Compound	Symmetry	System	Functional	Remark	Result
gas-phase dissociative electron attachment e⁻ + SnMeI3 → SnMeI2 + I⁻	-	-	CCSD(T)//ωB97X-D3(BJ)	not checked against measurements	0 K thermochemical limit for the reaction -0.42 eV
zinc-blende Si0.5Ge0.5	-	Va_Si center, chemically ordered alloy, total spin moment of 2 μ_B in the -2 charge state and 1 μ_B in the -3 charge state	HISS	the spin is unsure; one charge would lose its carrier to a band; the carrier changes its orbital on the way; such barriers missed their lab check, and real ones can be far lower	electron capture barrier Eb (classical, CCD, initial charge state q = -2) 0.06 eV; Marcus-theory energy barrier to electron capture, initial charge -2 0.05 eV; nonradiative hole capture barrier in the Marcus approximation, charge state -3 before capture 1.96 eV
free-standing ZrO2 slab (parent phase: tetragonal P42/nmc, orientation: (112), cation layers: 8)	-	orientation referred to a 3.6 Å × 3.6 Å × 5.2 Å cell, in-plane strain εxx = εyy = -1.5%, uncovered faces	PBEsol on r2SCAN+rVV10 geometries	not checked against measurements	surface energy (mean of both faces, relative to the equally strained crystal) 1.56 J/m²; E − E_bulk(monoclinic P21/c, unstrained) 523.3 meV per cation; energy of the corresponding bulk at the same strain with respect to unstrained monoclinic (P21/c) bulk 87.6 meV per cation; magnitude of the vacuum potential step across the slab 0.00 eV
amorphous phase of InGaZnO4 (270 K/ps quench)	-	In atom (bonded to 5 O; 3.59 Å from the defect) at an O vacancy holding one H (charge -1; as H on metal; the missing O was bonded to 2 In, 1 Ga and 1 Zn; nearest metals Ga at 1.8 Å, Zn at 1.9 Å, In at 2.3 Å, In at 3.5 Å and In at 3.6 Å)	r2SCAN meta-GGA	not checked against measurements; a learned potential made the glass; metals trap two of the electrons, and in HSE06 such forms are almost never as stable as charge +1; includes a lasting rearrangement of the glass; without the cell's charged background, about 0.2 eV higher per unit of positive charge; with the core hole its sign may differ	In 1s binding energy shift without final-state effects, relative to the In average in the defect-free film -0.14 eV; initial-state ΔBE(In 1s) vs. the same atom without the defect -0.08 eV
Li and In co-doped wurtzite ZnO (4.17% and 4.17% of cation sites, respectively)	-	fully relaxed Zn44Li2In2O48 supercell, one special quasi-random structure	r2SCAN+rVV10	-	unit-cell volume per cation site 23.57 Å³; c/a ratio 1.605; mean u parameter 0.3807
gaseous IrCp(PF3)	-	name: (cyclopentadienyl)(trifluorophosphine)iridium	ωB97X-D3(BJ)	a ground state's spin is unsure	center-to-ligand d_min(Ir–C) 2.238 angstrom; longest center-to-ligand Ir–C distance 2.281 angstrom; interatomic distance d(Ir-P) 2.139 angstrom; angle subtended at Ir by the cyclopentadienyl ring centre and the P atom 137 °
amorphous SiO2 with 4.1 F per nm²	-	etch step (*O)SiF3 + CHF3(g) → *OCHF2 + SiF4(g) (CHF3 breaking the last Si-O back bond; once the site has reacted with 1 HF), at the Si that starts bonded to F at 1.56, F at 1.57, F at 1.57 and O at 1.61 Å, whose 1.61 Å bond breaks, 1.45 nm² cell	r2SCAN+rVV10	one patch of a glass that a learned potential made; one site of one small amorphous model; the surface is metastable, as it has a lower form	change in outward dipole moment per cell from the initial surface to the transition state 0.11 e Å; change in supercell dipole along the outward surface normal, from the pre-reaction surface to the post-reaction surface free of gaseous products -0.08 e Å
amorphous TiO2 with 4.1 OH per nm²	-	reaction [C4H9S]* + Ru(EtCp)2 → EtCp* + [C4H9S]Ru(EtCp) (Ru(EtCp)2 = bis(ethylcyclopentadienyl)ruthenium) at a full inhibitor layer of butanethiol (bound by BuSH + OH* → C4H9S* + H2O; 2.7 per nm²), 1.46 nm² cell, gas at 10 Pa	transition-state theory on r2SCAN+rVV10	not checked against measurements; from a constrained structure, not a true saddle; one patch of a glass that a learned potential made; the constraint may raise the top; the products lie above the transition state; the separated products may be too high; with estimated vibrations	base-10 logarithm of the per-site net rate in s⁻¹ at 150 °C, assuming no competing reactions -16.1; base-10 logarithm of the per-site net rate in s⁻¹ at 250 °C, assuming no competing reactions -13.3; base-10 logarithm of the per-site net rate in s⁻¹ at 350 °C, assuming no competing reactions -11.4
zinc-blende GaAs	F-43m	Bi on As's site, neutral, 1e20 defects/cm³	HSE06 (partly with r2SCAN force constants) + T-matrix and Boltzmann transport	the same calculation in r2SCAN missed its lab check	average inverse relaxation time for phonon-defect scattering at 0.5 THz (force-constant change ΔK only) 0.0038 ns⁻¹; average inverse relaxation time for phonon-defect scattering at 1 THz (force-constant change ΔK only) 0.077 ns⁻¹; average inverse relaxation time for phonon-defect scattering at 1.5 THz (force-constant change ΔK only) 0.76 ns⁻¹; average inverse relaxation time for phonon-defect scattering at 2 THz (force-constant change ΔK only) 17 ns⁻¹; average inverse relaxation time for phonon-defect scattering at 3 THz (force-constant change ΔK only) 21 ns⁻¹; average inverse relaxation time for phonon-defect scattering at 4 THz (force-constant change ΔK only) 0.49 ns⁻¹
θ-Al2O3	C2/m	Na_i diffusion, path: the lowest for long-range travel along one line, charge +1	r2SCAN meta-GGA	not checked against measurements	Em 0.37 eV
wurtzite AlN with Mg on 4.17% of the cation sites and Si on 4.17% of the cation sites	-	stress-free, one quasi-random Al44Mg2Si2N48 cell, single domain	HSE06 hybrid DFT	not checked against measurements	33 component of the piezoelectric stress tensor e 1.52 C/m²; 31 component of the piezoelectric stress tensor e -0.60 C/m²; 15 component of the piezoelectric stress tensor e -0.32 C/m²; e31,eff of a substrate-clamped thin film -1.04 C/m²
gaseous Si(SiMe3)F2	-	name: difluoro(trimethylsilyl)silicon	ωB97M-V without VV10//ωB97X-D3(BJ)	not checked against measurements	static isotropic electronic polarizability α_iso 14.4 Å³
gas-phase ion-pair formation e⁻ + AuMe(NH3) → AuMe⁻ + NH3⁺ + e⁻	-	-	ωB97M-V//ωB97X-D3(BJ)	not checked against measurements	0 K thermochemical limit for the reaction 10.82 eV
bare Mo(110) slab	-	C atom (bonded to 3 H and Si; one of 3 alike) of intact adsorbed SiMe3Cl, coverage = 0.89/nm2	r2SCAN on r2SCAN+rVV10 geometries	at best metastable, as a reacted form is lower	atoms-in-molecules (AIM) charge on C in the ground state -0.77 e; atoms-in-molecules (AIM) charge on C with the core vacancy present and its charge counted -1.46 e; screening electrons gained by the adsorbate with the core hole (Bader count, which overstates charge transfer) 0.36; range (max − min) of C 1s shifts over like atoms in the initial-state approximation 0.15 eV
reaction Pt(CH3)2* → Pt(CH3)* + CH3* on Si-terminated PtSi(011) (axes b < a < c)	-	-	harmonic transition-state theory on optB88-vdW//rev-vdW-DF2	the same calculation in rev-vdW-DF2 missed its lab check on barriers; the barrier may be too low, as DFT didn't follow the whole path; an earlier saddle may be higher	log10 of the reverse reaction rate per site in s⁻¹ at unit coverages and 300 °C 5.4
amorphous mixed oxide of indium, gallium and zinc in the atomic proportions 3:2:1	-	In atom (bonded to 5 O; 2.87 Å from the defect) at interstitial H (charge +1; as a hydroxyl; nearest metals In at 2.5 Å, In at 2.7 Å, In at 2.7 Å, In at 2.9 Å and Ga at 2.9 Å)	LAK on r2SCAN geometries	such values missed their lab check, which had only other elements; a learned potential made the glass	C_Q (e²qQ/h) of ¹¹⁵In -277 MHz
gas-phase dissociative ionization e⁻ + S2 → S⁺ + S + 2 e⁻	-	parent molecule: disulfur	ωB97M-V//ωB97X-D3(BJ)	not checked against measurements	0 K thermochemical limit for the reaction 14.87 eV
gas-phase reaction Hf(iBu)(OMe)3 → Hf(OMe)3 + iBu	-	-	PBE0-D3(BJ)	-	R(Hf-C_LG) in the reactant, LG = leaving group 2.235 angstrom; sum of Wiberg-Mayer bond orders to the leaving ligand 0.81; compliance-based force constant of the bond that breaks 177 N/m; q_Bader(LG), reactant (LG = leaving group) -0.56 e; electronic bond dissociation energy without fragment relaxation 354 kJ mol⁻¹
gaseous ZnMe2(thf)⁺	-	doublet, cation of: dimethyl(tetrahydrofuran)zinc	ωB97X-D3(BJ)	-	Hirshfeld partial charge on zinc 0.56 e; min. Hirshfeld charge per Me ligand -0.06 e; most positive Hirshfeld charge of an individual coordinated methyl group 0.14 e; Hirshfeld charge on the tetrahydrofuran ligand 0.36 e; Hirshfeld spin population on the Zn atom 0.13; lowest net spin Nα − Nβ on one Me ligand (Hirshfeld partitioning) 0.20
monoclinic HfO2	P21/c	interstitial F, with the pure elements as reservoirs	r2SCAN with HSE06 band edges	a lower state may be missing; not checked against measurements	ΔHf (EF = E_VBM + Eg/2) -1.54 eV; energetically most favorable charge state, Fermi level halfway between VBM and CBM -1 e
diamond cubic Si	Fd-3m	Pd on Si's site, neutral	r2SCAN + T-matrix and Boltzmann transport	this method missed its lab check; rough, as its electronic state depends on the k-points; rough, as an atom is too loosely held to be harmonic	lattice thermal conductivity κL (300 K, 1e17 defects/cm³) 157 W/mK; lattice thermal conductivity at 300 K for a defect concentration of 1 × 10¹⁸ cm⁻³ 135 W/mK; κ_lat(300 K) at a defect concentration of 1×10¹⁹ cm⁻³ 87.7 W/mK; κL at 300 K with 1 × 10²⁰ defects/cm³ 31.0 W/mK; κL at 300 K with 1 × 10²¹ defects/cm³ 6.12 W/mK
Ti(HBr)(NH2)Br3 on N/Ti-terminated TiN(100)	-	-	r2SCAN+rVV10//rev-vdW-DF2	the same calculation in rev-vdW-DF2 missed its lab check; a bond is so stretched that an adsorbate may be little more than its pieces; some starts fell apart, so it may be short-lived	E_form using solid Ti and HBr, NH3 and H2 gases as references -9.10 eV
4H-SiC (P63mc) doped with antimony to 3.0×10²¹ cm⁻³ (6.25% of the carbon sites)	-	periodic neutral impurity centers of 3m symmetry, hexagonal site with a first shell of 4 Si, pristine r2SCAN lattice vectors, non-SOC calculation	r2SCAN meta-GGA	not checked against measurements; another form is close in energy, and other methods may prefer it; the valence band edge is ill-defined	calculated mean energy of the lowest minority-spin Sb p level in the gap (above the valence band edge) 0.040 eV; calculated bottom of the lowest minority-spin Sb p level in the gap (above the valence band edge) -0.22 eV; calculated top of the lowest minority-spin Sb p level in the gap (above the valence band edge) 0.33 eV; filling of the lowest minority-spin Sb p level in the gap 100 %; share on Sb of the lowest minority-spin Sb p level in the gap 37 %
aqueous cleavage of the Si-O bond of Si(CH3)3-OSi(OH)3 (a cluster model of a silylated oxide or low-k film) by OH⁻ with N(CH3)4⁺	-	microsolvated by 3 additional H2O, c(preassociated etchant) = 1 mol/L, associative path	r2SCAN-D4/SMD//B3LYP-D4	this method missed its lab check	Gibbs energy of activation at 25 °C taken as the largest increase from the reactants or any preceding minimum 89.8 kJ mol⁻¹; log₁₀(k_TST/s⁻¹) per bond (25 °C, [preassociated etchant] = 1 M) -2.9